garnet-type Ca3In2Si3O12, substitutional nitrogen on the oxygen site, in the growth that favours it most by r2SCAN with HSE06 band edges -> defect formation energy at mid-gap 2.91 eV
wurtzite-derived cadmium germanium nitride, nitrogen vacancy, site 4a at 0.11 0.16 0.42, in equilibrium with the phases into which the crystal would decompose by r2SCAN with HSE06 band edges (remark: further charges may be stable) -> defect formation energy at mid-gap 1.23 eV
cubic MgZn3S4 (P-43m, #215), interstitial sulfur, in the growth that favours it most by r2SCAN with HSE06 band edges -> defect formation energy at mid-gap 1.93 eV
monoclinic Cu2HfTe2Se (C2/m, #12), hafnium on the copper site, site 4i at 0.05 0 0.16, in the growth that favours it most by r2SCAN with HSE06 band edges -> defect formation energy at mid-gap 3.04 eV